We ran rev-vdW-DF2//r2SCAN+rVV10 on the reaction O-[C4H12NSi]* + RuCp2 → O-Ru(C5H5)* + [C4H12NSi]C5H5 (RuCp2 = bis(cyclopentadienyl)ruthenium) at a full inhibitor layer of bis(dimethylamino)dimethylsilane (bound by SiMe2(NMe2)2 + H* → SiC4H12N* + C2H7N; 0.7 per nm²) on model SiOCH: methylated a-SiO2, 2.8 Si-CH3 nm⁻², 1.4 OH nm⁻² (1.45 nm² periodic slab model) (remark: not checked against measurements; a higher saddle may lie on the way; one patch of a glass that a learned potential made; the slab may have a lower form) and found that its ETS relative to the separated reactants is 2.96 eV and its activation energy from the adsorbed state is 3.53 eV.

When the reaction [C6H17N2Si]* + RuCpEt(CO)2 → [C6H17N2Si]Ru(C5H5)Et(CO)* + CO (RuCpEt(CO)2 = dicarbonyl(cyclopentadienyl)(ethyl)ruthenium) at a full inhibitor layer of bis(dimethylamino)dimethylsilane (bound by SiMe2(NMe2)2 → SiC6H17N2* + ½ H2; 1.9 per nm²) on bare Ru(0001) (1.57 nm² cell) is calculated with rev-vdW-DF2//r2SCAN+rVV10 (remark: not checked against measurements; an unconfirmed saddle), the ETS relative to the separated reactants is 1.83 eV and the activation energy from the adsorbed state is 2.35 eV.

We ran rev-vdW-DF2//r2SCAN+rVV10 on the reaction N-H* + Mo(NtBu)2(NMe2)2 → N-Mo(NtBu)2(NMe2)* + HNMe2 (Mo(NtBu)2(NMe2)2 = bis(tert-butylimido)bis(dimethylamido)molybdenum) at a full inhibitor layer of acetic acid (bound by AcOH + NH2* → C2H3O2* + NH3; 4.3 per nm²), less one molecule per cell, on amorphous Si3N4 with 4.3 NH2 and 4.3 NH per nm² (1.16 nm² cell) (remark: not checked against measurements; an unconfirmed saddle; its edge-sharing tetrahedra may be unusually reactive; one patch of a glass that a learned potential made; the slab has a lower form) and found that its ETS relative to the separated reactants is 0.82 eV, its activation energy from the adsorbed state is 1.66 eV and its transition-state energy difference between the inhibited and uninhibited surfaces (inhibited − uninhibited, each at its best site) is 1.04 eV.

We ran optB88-vdW//r2SCAN+rVV10 on the reaction Hf(MeCp)2Me(OMe) → Hf(MeCp)2(OMe)* + Me* (Hf(MeCp)2Me(OMe) = methoxo(methyl)bis(methylcyclopentadienyl)hafnium) at a full inhibitor layer of trimethoxy(propyl)silane (bound by Si(nPr)(OMe)3 → SiC5H13O2* + CH2O* + ½ H2; 2.0 per nm²) on W (110), bare (1.48 nm² periodic slab model) (remark: not checked against measurements; an unconfirmed saddle; the inhibitors move aside, over an unknown barrier) and found that its ETS relative to the separated reactants is 0.77 eV, its activation energy from the adsorbed state is 2.16 eV and its transition-state energy difference between the inhibited and uninhibited surfaces (inhibited − uninhibited, each at its best site) is 3.18 eV.